Computed values

With r2SCAN molecular dynamics, we obtain for the recoil ejection of MgCl from the surface of (100) surface of MgO, initially bare, where 0.7 O per nm² are each replaced by 2 Cl (15.18 eV outward normal kick, whole MgCl moiety with shared ligands, anchored by 4 Mg-O and 3 Cl-Mg bonds, Mg 2.45 Å below the highest atom, 1.41 nm² cell, 0 K, 1 trajectory) a magnetic moment summed over the atomic spheres of the MgCl at 7.74 fs of 0.00 Bohr magnetons, a magnetic moment summed over the atomic spheres of the MgCl at 15.67 fs of 0.00 Bohr magnetons, a magnetic moment summed over the atomic spheres of the MgCl at 23.95 fs of 0.00 Bohr magnetons, a magnetic moment summed over the atomic spheres of the MgCl at 32.64 fs of 0.00 Bohr magnetons, a magnetic moment summed over the atomic spheres of the MgCl at 43.32 fs of 0.00 Bohr magnetons and a magnetic moment summed over the atomic spheres of the MgCl at 54.63 fs of 0.00 Bohr magnetons.